Calculations on TiNi2Pt2 [P2/m] (1 + 1 superlattice) with r²SCAN yield an average bond length from Ni to its 12 closest atoms of 2.680 Å and an average bond length from Pt to its 12 closest atoms of 2.681 Å.
Calculations on Cr2Ir2CoNi [Pm] (1 + 1 superlattice) with r²SCAN yield an average bond length from Ni to its 12 closest atoms of 2.557 Å and an average bond length from Co to its 12 closest atoms of 2.556 Å.
With r²SCAN, we obtain for TaCuNiPd [P2_1/m] (1 + 1 superlattice) an average bond length from Ni to its 12 closest atoms of 2.668 Å and an average bond length from Cu to its 12 closest atoms of 2.688 Å.
Calculations on Fe2CoNi2Ir7 [Cmm2] (2 + 2 superlattice) with GGA-PBEsol yield an average bond length from Ni to its 12 closest atoms of 2.596 Å.
Calculations on Ir2Co3Ni3 [Pmn21] (2 + 2 superlattice) with r²SCAN yield an average bond length from Ni to its 12 closest atoms of 2.549 Å.
With GGA-PBEsol, we obtain for CoNiCuSn [Pm] (2 + 2 superlattice) an average bond length from Ni to its 12 closest atoms of 2.616 Å and an average bond length from Co to its 12 closest atoms of 2.612 Å.